Computed values

* YCuP (P-6m2), (11-20) surface, 9.7 Å film: r2SCAN+SOC work function Φ 3.68 eV
* Hf5Co4Pd (P4/mmm), (1 1 0) surface plane, 8.8 Å film: r²SCAN work function Φ 4.02 eV
* Sc2Pt4AlGe (Amm2), (010) surface, 7.0 Å film: optB88-vdW work function Φ 3.78 eV
* HfVAu4 (P4/mmm), (1 1 0) surface plane, 9.8 Å film: HSE (remark: doubtful) work function Φ 4.56 eV
* Ti5AlPb2 (I4/mcm), (101) surface, 4.6 Å film: r²SCAN work function Φ 4.01 eV
* InSn3Se4 (P4/mmm), (1 1 0) surface plane, 11.8 Å film: HSE (remark: doubtful) work function Φ 4.05 eV
* WVO4 (Pbcn), (0 1 0) surface plane, 16.6 Å film: GGA-PBEsol (remark: not the ground state) work function Φ 4.96 eV
* Zr2NbCN2 (P-3m1), (11-20) surface plane, 9.6 Å film: optB88-vdW work function Φ 3.35 eV